Compound & Symmetry & System & Method & Result \\
\hline
(001) Al1 Lu2 Ni2 surface & Immm & spin-restricted & DFT-LDA & surface formation energy 1.5 J/m² \\
Ca1 Cd7 I40 Rb24 & I$\bar{4}$m2 & - & HSEsol & atomic volume 44 A^3/atom \\
wolframite InTaO$_4$ & - & - & a learned potential, on slabs that it relaxed and DFT didn't & weighted surface energy ⟨γ⟩ from the Wulff construction (slabs optimised with an ML potential, not with DFT) 1.35 J/m²; percentage area of the dominant form in the equilibrium habit, from slabs optimised with a machine-learned interatomic potential and not DFT 32 %; Wulff shape flatness (MLIP-relaxed slabs, no DFT relaxation) 1.18; elongation of the Wulff construction from slabs optimized with a machine learning interatomic potential but not with DFT 1.26; sphericity Ψ of the Wulff construction from slabs optimized with a machine-learned interatomic potential and not with DFT 0.92 \\
Mg2Ir5AlB2 & P4/mbm & - & DFT (r2SCAN) & atomic volume 13 A^3/atom \\
Pd2Te3 & R-3m & - & DFT (r2SCAN) & net spin moment 0.0 μ_B/atom \\
B1 Ni1 Ta1 & Cmcm & - & r2SCAN+rVV10 & atomic volume 11 A^3/atom \\
(001) Al2 Ca1 S4 surface & Imma & - & DFT (r2SCAN) & surface formation energy 0.1 J/m² \\
(31$\bar{2}$) Ba2 S8 Zr3 surface & C2/m & - & r2SCAN+rVV10 & surface formation energy 0.5 J/m² \\
B1 Fe4 Tb1 & P6/mmm & - & DFT (r2SCAN) & theoretical density 8.29 g/cm3; energy above the convex hull of competing phases 20 meV atom⁻¹; N(E$_F$) 0.40 per eV per atom \\
C18 Ge1 Rh17 V36 & P$\bar{6}$m2 & - & DFT (r2SCAN) & calculated band-gap energy 0.0 eV \\
Hf1 O16 P4 Y3 & P1 & - & DFT (r2SCAN) & E$_f$ -3.1 eV/atom \\
Co1 Ge2 Zr2 & C2/m & - & DFT (r2SCAN) & theoretical density 7.60 g/cm3; energy above the convex hull of competing phases 3 meV atom⁻¹; atomization energy per atom 5.53 eV/atom; N(E$_F$) 0.36 per eV per atom \\
K2 Mg2 O7 Si2 & P$\bar{3}$1m & - & DFT (r2SCAN) & calculated band-gap energy 6.1 eV \\
Zr$_2$InN MAX phase & - & F at an interstitial site & DFT (r2SCAN) & interstitial fluorine binding energy 2.67 eV; excess volume of the cell with one added F atom over the pristine cell 8.4 Å^3; Δμ$_{tot}$ of the cell upon incorporation of a single F atom 0.00 Bohr magnetons \\
(101) Hf1 N4 Ti4 surface & C2/m & - & r2SCAN+rVV10 & surface formation energy 1.9 J/m² \\
Ca3 Ni4 O32 S8 Sr1 & C2 & - & r2SCAN+U & theoretical density 3.42 g/cm3; energy above the convex hull of competing phases 16 meV atom⁻¹ \\